Computed values

When hexagonal Mn3Ge is calculated with r2SCAN meta-GGA, the a-axis length is 5.443 Å and the lattice parameter c is 4.382 Å. Measurements on it find a = 5.347 Å (D0_19, composition Mn3.4Ge).
We ran optB86b-vdW on a neutral Fe-on-Pt antisite in MoFe4Pt (space group F-43m) (24-atom cell) (remark: doubtful) and found that its DOS near E_F (about ±0.4 eV) is 0.931 states/eV per atom, its DOS spin polarization near E_F is -16.00 %, its M_tot per cell is 27.89 Bohr magnetons and its largest local magnetic moment (spin contribution) is 2.658 Bohr magnetons.
When Al1 Ba2 H2 In1 Sn2 (space group Pm, no. 6) is calculated with TASK, the computed band gap is 1.05 eV.
We ran PET-MAD-S 1.6 (machine-learned potential) on Bi3 Ga2 Sb1 Te9 (space group Cm, no. 8) (remark: doubtful: it includes the strain energy of another functional's geometry) and found that its enthalpy of formation is -0.24 eV atom⁻¹.
When a neutral Ca-on-In antisite in Ca2InBi5 (space group I4/mmm) (32-atom cell, from the pure elements) is calculated with r2SCAN meta-GGA, the formation energy is -1.37 eV.
We ran DD-RSH-CAM on MgZrO3 (space group I4/mcm) and found that its computed band gap is 4.45 eV.
When the (100) surface of Al1 N1 O1 Zn1 (space group Pca2_1, no. 29) (film 5.5 angstroms in thickness) is calculated with r2SCAN meta-GGA, the conduction band minimum below the vacuum level is 3.06 eV.
When a Na_Rb center in Au1 C2 Rb1 (space group P4/mmm, no. 123) (substituted fraction x = 1/8) is calculated with HSE06 hybrid DFT, the ΔE_sub is 0.60 eV.
We ran HSE06 hybrid DFT on a neutral V_O center (next to 1 Ni and 2 Pt) in a sheet of Ni1 O8 Pt3 (simulation box of 36 atoms) and found that its conduction band minimum below the vacuum level is 6.76 eV.
We ran HSE06 hybrid DFT on WSiO4 (space group I41md) and found that its computed band gap is 1.82 eV.
We ran r2SCAN+D3(BJ) on W2S3Te (space group R3m) and found that its computed band gap is 0.47 eV.
We ran HSE06 hybrid DFT on Y substituting for In in wurtzite InN (space group P63mc) (1 in 24) and found that its computed maximum gap around the Fermi energy is 0.912 eV and its computed energy gap between occupied and unoccupied states is 0.912 eV. As measured, undoped InN (wurtzite, P63mc) has a band gap of 0.7 eV (298 K, approximate).
When Tl substituting for In in AgCuInGaSe4 (space group I-4) (1 in 4) is calculated with GGA-PBEsol, the ΔE_sub is 0.85 eV.
When a La_Ca center in Ca1 I1 P1 Sr1 (space group R3m, no. 160) (substituted fraction x = 1/7) is calculated with DD-RSH-CAM (remark: doubtful), the M_tot per cell is 0.250 Bohr magnetons and the largest local magnetic moment (spin contribution) is 0.035 Bohr magnetons.
When Sc3Cu2In (space group P4/mmm) is calculated with r2SCAN meta-GGA, the a-axis length is 3.286 Å, the lattice parameter c is 10.47 Å, the calculated density is 5.537 g/cm^3, the avg. NN distance r_NN is 2.856 Å and the mean interatomic distance between indium and its 14 nearest neighbouring atoms is 3.232 Å.
We ran optPBE-vdW on a neutral V_Ti center in Pt6 Sn1 Ti1 (space group P4/mmm, no. 123) (simulation box of 32 atoms) and found that its DOS near E_F (about ±0.4 eV) is 0.538 states/eV per atom.
When TaN (space group P-62m) is calculated with r2SCAN meta-GGA, the DOS near E_F (about ±0.4 eV) is 0.101 states/eV per atom.
When Zr substituting for Ti (site 3 of 3) in Ti3CrAl2C2 (space group P3m1) (1 in 12) is calculated with r2SCAN meta-GGA, the a-axis length is 3.019 Å, the lattice parameter c is 13.45 Å, the average distance from the impurity site to the 3 nearest atoms is 2.225 Å and the change in cell volume per atom is 1.845 %.
We ran r2SCAN meta-GGA on a neutral Sc_i center in Ni1 Pd2 Sc3 Sn3 (space group P-62m, no. 189) (simulation box of 27 atoms) and found that its DOS near E_F (about ±0.4 eV) is 0.444 states/eV per atom.
We ran r2SCAN meta-GGA on Bi2 O1 S2 (space group Cmc2_1, no. 36) and found that its V/N is 22.7 Å³ per atom.
When a (100)-oriented slab of Hf2 Sc1 Zn9 (thickness ≈ 8 Å, indices referred to the ordered cell, Ga substituted for the outermost Zn) is calculated with r2SCAN meta-GGA, the work function is 4.17 eV.
We ran GGA-PBEsol on the (001) surface of Ir1 P1 Te1 (space group Pbca, no. 61) (film 12.2 angstroms in thickness) and found that its E_vac − E_VBM is 4.98 eV.
We ran rev-vdW-DF2 on Cu1 Ge1 N1 O1 (space group Pmc2_1, no. 26) and found that its computed smallest direct gap is 1.600 eV.
When Zr2ScFe2Cu (space group I4mm) is calculated with v2-sregTM, the computed band gap is 0.00 eV.
We ran r2SCAN+rVV10 on the (100) surface of Co1 Ta2 (space group I4/mcm, no. 140) (film 9.1 angstroms in thickness) and found that its work function is 3.75 eV.
When F6 Ga1 Li1 Tl2 (space group P-3m1, no. 164) is calculated with r2SCAN meta-GGA, the a-axis length is 5.894 Å and the lattice parameter c is 5.018 Å.
When Au2 Pt1 Zn1 (space group P4mm, no. 99) is calculated with SCAN+rVV10, the DOS near E_F (about ±0.4 eV) is 0.303 states/eV per atom.
When Mg3BN3 (space group P63/m) is calculated with r2SCAN+D4, the m_e* is 0.33 m_0.
We ran r2SCAN meta-GGA on an Al_Sn center (site 3 of 3) in Bi1 Se6 Sn5 (space group C2/m, no. 12) (substituted fraction x = 1/20) (remark: doubtful: the cells may differ in a second way, such as a distortion that only some of them made, so their differences needn't come from the stated change) and found that its a-axis length is 7.220 Å, its unit-cell edge length b is 13.81 Å, its lattice parameter c is 7.250 Å, its average distance from the impurity site to the 6 nearest atoms is 2.619 Å and its change in cell volume per atom is 1.797 %.
We ran GGA-PBEsol on the (11-20) surface of Bi1 In1 Te2 (space group R3m, no. 160) (film 8.8 angstroms in thickness) and found that its conduction band minimum below the vacuum level is 3.86 eV.
We ran r2SCAN meta-GGA on an I_Br center in Au1 Br2 Se6 (space group P-1, no. 2) (substituted fraction x = 1/6) (remark: doubtful: the average over energy may be far from the value at the Fermi level itself, and can even change the other way) and found that its DOS near E_F (about ±0.4 eV) is 0.288 states/eV per atom.
We ran TM on a Sn_Zr center (next to 3 S and 3 Se) in a sheet of S3 Se3 Ti1 Zr2 (substituted fraction x = 1/6) and found that its E_vac − E_VBM is 5.89 eV.